[RPBE//r²SCAN+rVV10] Rh(111) with 1.0 F/nm² on the terrace, etch step *RhF3 + *F → RhF4(g) (the Rh is an adatom, and takes F from the terrace), 0.99 nm^2 surface supercell (remark: not checked against measurements; a higher saddle may lie on the way; its electronic state is in doubt; r2SCAN+rVV10's magnetism here may be an artefact): reverse activation energy from the adsorbed products = 0.29 eV
[HSE06 hybrid DFT] α-quartz GeO2 [No. 152], defect pair of Ge-site Si and Ge-site Y (Si_Ge–Y_Ge), 0 charge state, S = 1/2, symmetry close to C1 (remark: a lower, rearranged state exists): N↑ − N↓ summed over all Ge atoms = -0.01 electrons, N↑ − N↓ summed over all O atoms = 1.02 electrons, N↑ − N↓ summed over all Si atoms = 0.00 electrons, N↑ − N↓ summed over all Y atoms = -0.01 electrons